Cl<sub>6</sub>GeRb<sub>2</sub> (Fm-3m)
functional: r2SCAN+rVV10
magnetic moment: 0.00 Bohr magnetons per atom

calcium zirconium cobalt silicide (CaZrCoSi) (P4/nmm)
functional: DFT (r2SCAN)
ρ: 4.11 g/cm^3
E<sub>hull</sub> (compound itself excluded from the hull): 109 meV/atom
cohesive energy: 4.79 eV/atom
density of states at the Fermi level: 0.39 per eV per atom

monoclinic NaS<sub>2</sub>Sb
functional: rev-vdW-DF2
ρ: 3.65 g/cm^3
E<sub>hull</sub> (compound itself excluded from the hull): -59 meV/atom
experiment: NaS2Sb (β, NaCl type, high-temperature modification, Fm-3m): density 3.54 g/cm³ (directly measured, not X-ray density)

gadolinium thorium telluride (GdThTe<sub>6</sub>) (Amm2)
functional: r2SCAN+rVV10
magnetic moment: 0.00 Bohr magnetons per atom

lithium gold sulfide (Li<sub>3</sub>AuS<sub>2</sub>) (Ibam)
functional: hybrid DFT (HSE06)
calculated bandgap: 2.81 eV

cesium potassium scandium fluoride (Cs<sub>2</sub>KScF<sub>6</sub>) (Fm-3m)
functional: DFT (r2SCAN)
calculated direct band gap: 7.90 eV

CsAg3S2 (C2/m)
functional: r2SCAN+rVV10
ΔH<sub>f</sub>: -0.51 eV/atom

KPO3 (R3m)
functional: DD-r2SCANH
difference between the lowest direct and fundamental band gaps (E<sub>dir</sub> − E<sub>g</sub>) in DD-r2SCANH: 0.10 eV

Ag<sub>2</sub>BrCl (R-3m)
functional: hybrid DFT (HSE06)
ΔH<sub>f</sub>: -0.54 eV/atom

Na2InGa (F-43m)
functional: DFT (r2SCAN)
magnetic moment: 0.00 Bohr magnetons per atom

potassium chromium arsenide (KCrAs) (P4/nmm)
functional: DFT (r2SCAN)
maximum on-site magnetic moment: 3.37 μ_B
saturation magnetic polarisation J<sub>s</sub>: 0.00 T
magnitude of the spin polarization at the Fermi level: 0.0 %
energy by which FM order is favored over the best competing order: -9 meV per magnetic atom

GeLaNO<sub>2</sub> (P2<sub>1</sub>2<sub>1</sub>2<sub>1</sub>)
functional: DFT-PBE
mean atomic volume: 15.2 Å3/atom

Mn2NbAl (Fm-3m)
functional: DFT (r2SCAN)
ρ: 6.34 g/cm^3
E<sub>hull</sub> (compound itself excluded from the hull): -10 meV/atom
cohesive energy: 4.35 eV/atom
density of states at the Fermi level: 0.73 per eV per atom

hafnium titanium nickel silicide (HfTiNi<sub>2</sub>Si<sub>2</sub>) (P2<sub>1</sub>/m)
functional: DFT-PBE
mean atomic volume: 14.0 Å3/atom

AuSi2P3 (Imm2)
functional: hybrid DFT (HSE06)
calculated bandgap: 0.00 eV

Ca<sub>2</sub>O<sub>4</sub>Si (Fddd)
functional: DFT (r2SCAN)
ΔH<sub>f</sub>: -3.31 eV/atom
experiment: Ca2O4Si (β, P21/c): formation enthalpy -538 kcal/mol (single crystal, 298 K)